First-principles data

1. Sr₂Zn₃InAl₄ in P4̄m2, tetragonal: r2SCAN meta-GGA interband ε2 averaged over 800–2500 nm 19
2. MgV2Ru3 in P4/mmm: r2SCAN meta-GGA distance between the nearest vanadium and ruthenium atoms 2.49 angstrom, distance between the nearest magnesium and ruthenium atoms 2.76 angstrom
3. MgSnSe₂ in R3̄m, rhombohedral: r2SCAN meta-GGA electron effective mass in the ab plane 0.39 mₑ, me* along c 0.20 mₑ
4. CsVMoF₆ in Imma, orthorhombic: r2SCAN+U Curie temperature 1.9 K, molecular-field ordering temperature 2.8 K, Weiss constant θ 2.8 K, magnon band width 0.86 meV, magnon stiffness 1.5 meV Å², exchange stiffness constant 0.02 pJ/m